When BaWO6Se (P21/c, No. 14) is calculated with r2SCAN shifted to the HSE06 gap, the direct absorption onset at α = 1 μm⁻¹ is 5.21 eV, the computed blueshift of the absorption onset from the bandgap is 0.20 eV, the direct absorption onset at α = 10 μm⁻¹ is 5.52 eV, the α_dir(589 nm) is 0.00 per μm and the η_max of an ideal 0.5 μm thick solar cell (direct transitions only) is 0.0 %. When BeTlCsF4 (P21/m, No. 11) is calculated with r2SCAN shifted to the HSE06 gap, the direct absorption onset at α = 1 μm⁻¹ is 5.25 eV, the computed blueshift of the absorption onset from the bandgap is 0.00 eV, the direct absorption onset at α = 10 μm⁻¹ is 5.42 eV, the α_dir(589 nm) is 0.00 per μm and the η_max of an ideal 0.5 μm thick solar cell (direct transitions only) is 0.0 %. We ran r2SCAN+U shifted to the HSE06 gap on Mn2NiNa2O6 (C2/m, No. 12) and found that its direct absorption onset at α = 1 μm⁻¹ is 3.60 eV, its computed blueshift of the absorption onset from the bandgap is 0.56 eV, its direct absorption onset at α = 10 μm⁻¹ is 3.83 eV, its α_dir(589 nm) is 0.00 per μm and its η_max of an ideal 0.5 μm thick solar cell (direct transitions only) is 0.7 %. We ran r2SCAN+rVV10 shifted to the HSE06 gap on C9H9N3O5 (P21, No. 4) and found that its direct absorption onset at α = 1 μm⁻¹ is 3.24 eV, its computed blueshift of the absorption onset from the bandgap is 0.02 eV, its direct absorption onset at α = 10 μm⁻¹ is 3.30 eV, its α_dir(589 nm) is 0.00 per μm and its η_max of an ideal 0.5 μm thick solar cell (direct transitions only) is 2.6 %. We ran r2SCAN shifted to the HSE06 gap on HfAsO4F (C2/m, No. 12) and found that its direct absorption onset at α = 1 μm⁻¹ is 6.98 eV, its computed blueshift of the absorption onset from the bandgap is 0.18 eV, its direct absorption onset at α = 10 μm⁻¹ is 7.36 eV, its α_dir(589 nm) is 0.00 per μm and its η_max of an ideal 0.5 μm thick solar cell (direct transitions only) is 0.0 %. We ran r2SCAN shifted to the HSE06 gap on K2Ag2SiS4 (Fddd) and found that its direct absorption onset at α = 1 μm⁻¹ is 3.89 eV, its computed blueshift of the absorption onset from the bandgap is 0.57 eV, its direct absorption onset at α = 10 μm⁻¹ is 4.18 eV, its α_dir(589 nm) is 0.00 per μm and its η_max of an ideal 0.5 μm thick solar cell (direct transitions only) is 0.3 %. When CrCaKCl6 (P-31c, No. 163) is calculated with r2SCAN+U+rVV10 shifted to the HSE06 gap, the direct absorption onset at α = 1 μm⁻¹ is 4.34 eV, the computed blueshift of the absorption onset from the bandgap is 0.04 eV, the direct absorption onset at α = 10 μm⁻¹ is 5.06 eV, the α_dir(589 nm) is 0.00 per μm and the η_max of an ideal 0.5 μm thick solar cell (direct transitions only) is 0.0 %. When FeLa2LiO6 (R-3, No. 148) is calculated with r2SCAN+U shifted to the HSE06 gap, the direct absorption onset at α = 1 μm⁻¹ is 2.90 eV, the computed blueshift of the absorption onset from the bandgap is 0.23 eV, the direct absorption onset at α = 10 μm⁻¹ is 3.06 eV, the α_dir(589 nm) is 0.00 per μm and the η_max of an ideal 0.5 μm thick solar cell (direct transitions only) is 5.4 %. When NbNdNaKO5 (P4/nmm, No. 129) is calculated with r2SCAN shifted to the HSE06 gap (remark: 4f levels left out), the direct absorption onset at α = 1 μm⁻¹ is 5.69 eV, the computed blueshift of the absorption onset from the bandgap is 0.82 eV, the direct absorption onset at α = 10 μm⁻¹ is 5.81 eV, the α_dir(589 nm) is 0.00 per μm and the η_max of an ideal 0.5 μm thick solar cell (direct transitions only) is 0.0 %. We ran r2SCAN+rVV10 shifted to the HSE06 gap on LuI3 (R-3, No. 148) and found that its direct absorption onset at α = 1 μm⁻¹ is 4.21 eV, its computed blueshift of the absorption onset from the bandgap is 0.32 eV, its direct absorption onset at α = 10 μm⁻¹ is 4.39 eV, its α_dir(589 nm) is 0.00 per μm and its η_max of an ideal 0.5 μm thick solar cell (direct transitions only) is 0.0 %. When Ta2Sr6O11 (P1, No. 1) is calculated with r2SCAN shifted to the HSE06 gap, the direct absorption onset at α = 1 μm⁻¹ is 5.64 eV, the computed blueshift of the absorption onset from the bandgap is 0.41 eV, the direct absorption onset at α = 10 μm⁻¹ is 6.03 eV, the α_dir(589 nm) is 0.00 per μm and the η_max of an ideal 0.5 μm thick solar cell (direct transitions only) is 0.0 %. When Cs2H2Cl3F (Fmm2) is calculated with r2SCAN+rVV10 shifted to the HSE06 gap, the direct absorption onset at α = 1 μm⁻¹ is 6.60 eV, the computed blueshift of the absorption onset from the bandgap is 0.37 eV, the direct absorption onset at α = 10 μm⁻¹ is 7.40 eV, the α_dir(589 nm) is 0.00 per μm and the η_max of an ideal 0.5 μm thick solar cell (direct transitions only) is 0.0 %. When HoSmNCl3 (C2/m, No. 12) is calculated with r2SCAN+rVV10 shifted to the HSE06 gap (remark: 4f levels left out), the direct absorption onset at α = 1 μm⁻¹ is 3.94 eV, the computed blueshift of the absorption onset from the bandgap is 0.88 eV, the direct absorption onset at α = 10 μm⁻¹ is 4.63 eV, the α_dir(589 nm) is 0.00 per μm and the η_max of an ideal 0.5 μm thick solar cell (direct transitions only) is 0.1 %. When BaCaO2H2Cl2 (P3m1, No. 156) is calculated with r2SCAN shifted to the HSE06 gap, the direct absorption onset at α = 1 μm⁻¹ is 6.50 eV, the computed blueshift of the absorption onset from the bandgap is 0.04 eV, the direct absorption onset at α = 10 μm⁻¹ is 7.21 eV, the α_dir(589 nm) is 0.00 per μm and the η_max of an ideal 0.5 μm thick solar cell (direct transitions only) is 0.0 %. We ran r2SCAN+rVV10 shifted to the HSE06 gap on C12H10ClFN2O2 (P-1, No. 2) and found that its direct absorption onset at α = 1 μm⁻¹ is 3.92 eV, its computed blueshift of the absorption onset from the bandgap is 0.08 eV, its direct absorption onset at α = 10 μm⁻¹ is 3.95 eV, its α_dir(589 nm) is 0.00 per μm and its η_max of an ideal 0.5 μm thick solar cell (direct transitions only) is 0.1 %. When K3GdP2O8 (P21/m, No. 11) is calculated with r2SCAN shifted to the HSE06 gap, the direct absorption onset at α = 1 μm⁻¹ is 6.93 eV, the computed blueshift of the absorption onset from the bandgap is 0.12 eV, the direct absorption onset at α = 10 μm⁻¹ is 8.64 eV, the α_dir(589 nm) is 0.00 per μm and the η_max of an ideal 0.5 μm thick solar cell (direct transitions only) is 0.0 %. We ran r2SCAN+rVV10 shifted to the HSE06 gap on KRb5Br6 (C2/m, No. 12) and found that its direct absorption onset at α = 1 μm⁻¹ is 5.56 eV, its computed blueshift of the absorption onset from the bandgap is 0.01 eV, its direct absorption onset at α = 10 μm⁻¹ is 6.33 eV, its α_dir(589 nm) is 0.00 per μm and its η_max of an ideal 0.5 μm thick solar cell (direct transitions only) is 0.0 %. When RbSrInCl6 (P-31c) is calculated with r2SCAN+rVV10 shifted to the HSE06 gap, the direct absorption onset at α = 1 μm⁻¹ is 5.50 eV, the computed blueshift of the absorption onset from the bandgap is 0.16 eV, the direct absorption onset at α = 10 μm⁻¹ is 5.74 eV, the α_dir(589 nm) is 0.00 per μm and the η_max of an ideal 0.5 μm thick solar cell (direct transitions only) is 0.0 %. We ran r2SCAN+U shifted to the HSE06 gap on Na2MnS2O8 (C2/c, No. 15) and found that its direct absorption onset at α = 1 μm⁻¹ is 6.56 eV, its computed blueshift of the absorption onset from the bandgap is 0.48 eV, its direct absorption onset at α = 10 μm⁻¹ is 7.74 eV, its α_dir(589 nm) is 0.00 per μm and its η_max of an ideal 0.5 μm thick solar cell (direct transitions only) is 0.0 %. We ran r2SCAN+U shifted to the HSE06 gap on GaMnO3 (Cmcm, No. 63) and found that its direct absorption onset at α = 1 μm⁻¹ is 3.31 eV, its computed blueshift of the absorption onset from the bandgap is 0.29 eV, its direct absorption onset at α = 10 μm⁻¹ is 4.44 eV, its α_dir(589 nm) is 0.00 per μm and its η_max of an ideal 0.5 μm thick solar cell (direct transitions only) is 2.0 %. When HgPbCl4 (C2/c, No. 15) is calculated with r2SCAN+rVV10 shifted to the HSE06 gap, the direct absorption onset at α = 1 μm⁻¹ is 4.11 eV, the computed blueshift of the absorption onset from the bandgap is 0.26 eV, the direct absorption onset at α = 10 μm⁻¹ is 4.21 eV, the α_dir(589 nm) is 0.00 per μm and the η_max of an ideal 0.5 μm thick solar cell (direct transitions only) is 0.0 %. We ran r2SCAN+rVV10 shifted to the HSE06 gap on C5H9N2O8Tb (C2221) (remark: 4f levels left out) and found that its direct absorption onset at α = 1 μm⁻¹ is 6.44 eV, its computed blueshift of the absorption onset from the bandgap is 0.07 eV, its direct absorption onset at α = 10 μm⁻¹ is 6.77 eV, its α_dir(589 nm) is 0.00 per μm and its η_max of an ideal 0.5 μm thick solar cell (direct transitions only) is 0.0 %. We ran r2SCAN+U shifted to the HSE06 gap on Cr2MgO6 (Amm2, No. 38) and found that its direct absorption onset at α = 1 μm⁻¹ is 3.95 eV, its computed blueshift of the absorption onset from the bandgap is 0.07 eV, its direct absorption onset at α = 10 μm⁻¹ is 4.30 eV, its α_dir(589 nm) is 0.00 per μm and its η_max of an ideal 0.5 μm thick solar cell (direct transitions only) is 0.0 %. We ran r2SCAN+rVV10 shifted to the HSE06 gap on CsLiBaBr4 (P21/m) and found that its direct absorption onset at α = 1 μm⁻¹ is 5.83 eV, its computed blueshift of the absorption onset from the bandgap is 0.42 eV, its direct absorption onset at α = 10 μm⁻¹ is 6.23 eV, its α_dir(589 nm) is 0.00 per μm and its η_max of an ideal 0.5 μm thick solar cell (direct transitions only) is 0.0 %.